Computed values

* α-cristobalite SiO2(101) with 4.9 single silanols per nm², band of the wag of CH2 bonded to two C (mixed with the bend of CH bonded to two C and Ir; C-C stretch of CH2 bonded to two C; the higher in wavenumber of 2 such; one mode per cell) at the reacting site after the step O-H* + Ir(MeCp)(chd) → O-Ir(chd)* + MeCpH (chd = 1,3-cyclohexadiene), 1.6 nm² cell: GGA-PBEsol (remark: not checked against measurements; the product may have lower forms; rough, from few k-points) infrared intensity (per cell, summed over both in-plane directions) 5.7 km/mol